Task: estimate the PBEsol result for polar orthorhombic (Pca21) ZrO2 ((111) film at +2% biaxial strain, uniform polarization reversal with the polar and spacer layers swapping roles) (remark: the same calculation in r2SCAN+rVV10 missed its lab check; another path to the same state is lower; real films switch at far lower fields).
Answer: intrinsic Ec from the steepest slope of the path (forward) 13.2 MV/cm and backward-switching intrinsic Ec, from the steepest gradient of the energy–polarization path 13.3 MV/cm

Task: estimate the PBEsol result for Hf0.5Zr0.5O2:(Ga,F) in the polar Pca2₁ phase, 3.12% cation-site Ga and 1.56% anion-site F (stress-free cell, one SQS of composition Zr16Hf15GaO63F, uniform +P to -P reversal, polar ↔ spacer layers) (remark: the same calculation in r2SCAN+rVV10 missed its lab check; another path to the same state is lower; real films switch at far lower fields).
Answer: intrinsic Ec from the steepest slope of the path (forward) 15.7 MV/cm and backward-switching intrinsic Ec, from the steepest gradient of the energy–polarization path 14.3 MV/cm

Task: estimate the r2SCAN+rVV10 result for HfO2:(La,F) in the polar Pca2₁ phase, 12.5% cation-site La and 6.25% anion-site F (zero stress, one Hf28La4O60F4 SQS supercell, coherent switching, oxygen moving across the cation planes, Pbcm pathway) (remark: this method missed its lab check; real films switch at far lower fields).
Answer: intrinsic Ec from the steepest slope of the path (forward) 17.0 MV/cm and backward-switching intrinsic Ec, from the steepest gradient of the energy–polarization path 15.3 MV/cm

Task: estimate the r2SCAN+rVV10 result for wurtzite GaN with Zn on 8.33% of the cation sites and Hf on 8.33% of the cation sites (stress-free, one quasi-random Ga40Zn4Hf4N48 cell, uniform polarization reversal through the layered hexagonal structure) (remark: this method missed its lab check; real films switch at far lower fields).
Answer: intrinsic Ec from the steepest slope of the path (forward) 31.3 MV/cm and backward-switching intrinsic Ec, from the steepest gradient of the energy–polarization path 30.3 MV/cm

Task: estimate the r2SCAN+rVV10 result for wurtzite Al0.67Sc0.33N with Ga on 8.33% of the cation sites (stress-free, one quasi-random Al28Sc16Ga4N48 cell, uniform polarization reversal through the layered hexagonal structure) (remark: this method missed its lab check; real films switch at far lower fields).
Answer: intrinsic Ec from the steepest slope of the path (forward) 13.5 MV/cm and backward-switching intrinsic Ec, from the steepest gradient of the energy–polarization path 13.7 MV/cm

Q: What does r2SCAN+rVV10 give for wurtzite AlN with substitutional Mg (8.33% of cations) and substitutional O (8.33% of anions) (unstressed, one Al44Mg4N44O4 SQS, uniform polarity inversion across the flat-layer hexagonal state) (remark: this method missed its lab check; real films switch at far lower fields)?
A: The intrinsic Ec from the steepest slope of the path (forward) is 27.0 MV/cm and the backward-switching intrinsic Ec, from the steepest gradient of the energy–polarization path is 27.1 MV/cm.

Task: estimate the LDA result for polar orthorhombic (Pca21) Hf0.5Zr0.5O2 with Lu on 12.5% of the cation sites and Nb on 12.5% of the cation sites (stress-free cell, one SQS of composition Hf12Zr12Lu4Nb4O64, uniform +P to -P reversal, polar ↔ spacer layers) (remark: the same calculation in r2SCAN+rVV10 missed its lab check; another path to the same state is lower; real films switch at far lower fields).
Answer: intrinsic Ec from the steepest slope of the path (forward) 16.3 MV/cm and backward-switching intrinsic Ec, from the steepest gradient of the energy–polarization path 18.1 MV/cm

Q: What does PBEsol give for polar orthorhombic (Pca21) Hf0.5Zr0.5O2 with Ge on 6.25% of the cation sites ((001) film at 0% biaxial strain, one quasi-random Hf15Zr15Ge2O64 cell, uniform polarization reversal through the tetragonal structure) (remark: the same calculation in r2SCAN+rVV10 missed its lab check; the tetragonal structure is distorted; real films switch at far lower fields)?
A: The intrinsic Ec from the steepest slope of the path (forward) is 8.8 MV/cm and the backward-switching intrinsic Ec, from the steepest gradient of the energy–polarization path is 9.7 MV/cm.

Task: estimate the r2SCAN+rVV10 result for the polar Pca2₁ phase of HfO2 with 6.25 cat.% Ce (Hf30Ce2O64 SQS (one configuration), (001) film strained biaxially by -3%, collective polarization reversal, anions crossing the cation planes, Pbcm-mediated) (remark: this method missed its lab check; real films switch at far lower fields).
Answer: intrinsic Ec from the steepest slope of the path (forward) 18.6 MV/cm and backward-switching intrinsic Ec, from the steepest gradient of the energy–polarization path 18.6 MV/cm

Q: What does LDA give for polar orthorhombic (Pca21) ZrO2 with Y on 12.5% of the cation sites and Nb on 12.5% of the cation sites (stress-free, one quasi-random Zr24Y4Nb4O64 cell, uniform polarization reversal with the polar and spacer layers swapping roles) (remark: the same calculation in r2SCAN+rVV10 missed its lab check; real films switch at far lower fields)?
A: The intrinsic Ec from the steepest slope of the path (forward) is 8.5 MV/cm and the backward-switching intrinsic Ec, from the steepest gradient of the energy–polarization path is 9.5 MV/cm.

Task: estimate the LDA result for Gd-doped polar orthorhombic Hf0.5Zr0.5O2 (Pca2₁) with Gd on 6.25% of cation sites and charge-compensating vacancies on 1.56% of O sites ((001) epitaxial film, biaxial strain of +1%, alloy modelled by one Hf15Zr15Gd2O63 SQS, spatially uniform switching via a tetragonal structure) (remark: the same calculation in r2SCAN+rVV10 missed its lab check; the tetragonal structure is no minimum here, so the path may pass by others; real films switch at far lower fields).
Answer: intrinsic Ec from the steepest slope of the path (forward) 10.2 MV/cm and backward-switching intrinsic Ec, from the steepest gradient of the energy–polarization path 8.7 MV/cm

Q: What does r2SCAN+rVV10 give for polar orthorhombic (Pca21) ZrO2 with La on 6.25% of the cation sites and compensating vacancies on 1.56% of the O sites (stress-free, one quasi-random Zr30La2O63 cell, uniform polarization reversal with the polar and spacer layers swapping roles) (remark: this method missed its lab check; real films switch at far lower fields)?
A: The intrinsic Ec from the steepest slope of the path (forward) is 8.1 MV/cm and the backward-switching intrinsic Ec, from the steepest gradient of the energy–polarization path is 2.8 MV/cm.

Task: estimate the r2SCAN+rVV10 result for Sc-doped polar orthorhombic Hf0.5Zr0.5O2 (Pca2₁) with Sc on 6.25% of cation sites and charge-compensating vacancies on 1.56% of O sites ((111) epitaxial film, biaxial strain of -2%, alloy modelled by one Hf15Zr15Sc2O63 SQS, spatially uniform switching via a tetragonal structure) (remark: this method missed its lab check; real films switch at far lower fields).
Answer: intrinsic Ec from the steepest slope of the path (forward) 10.1 MV/cm and backward-switching intrinsic Ec, from the steepest gradient of the energy–polarization path 9.3 MV/cm

Task: estimate the r2SCAN+rVV10 result for Zn/Hf co-substituted wurtzite AlN with cation-site fractions of 16.7% Zn and 16.7% Hf (unstressed, one Al32Zn8Hf8N48 SQS, uniform polarity inversion across the flat-layer hexagonal state) (remark: this method missed its lab check; real films switch at far lower fields).
Answer: intrinsic Ec from the steepest slope of the path (forward) 20.3 MV/cm and backward-switching intrinsic Ec, from the steepest gradient of the energy–polarization path 20.0 MV/cm

Task: estimate the r2SCAN+rVV10 result for Ge-doped o-ZrO2 (Pca2₁) at 6.25% of the cation sites, with the dopants layered in successive adjacent cation planes perpendicular to b (stress-free Zr30Ge2O64 supercell, uniform polarization switching through the Pbcm phase, oxygen passing through the cation planes) (remark: this method missed its lab check; real films switch at far lower fields).
Answer: intrinsic Ec from the steepest slope of the path (forward) 16.9 MV/cm and backward-switching intrinsic Ec, from the steepest gradient of the energy–polarization path 17.2 MV/cm

Q: What does r2SCAN+rVV10 give for wurtzite AlN with Gd on 8.33% of the cation sites ((0001) film at +1% biaxial strain, one quasi-random Al44Gd4N48 cell, uniform polarization reversal through the layered hexagonal structure) (remark: this method missed its lab check; real films switch at far lower fields)?
A: The intrinsic Ec from the steepest slope of the path (forward) is 31.7 MV/cm and the backward-switching intrinsic Ec, from the steepest gradient of the energy–polarization path is 31.5 MV/cm.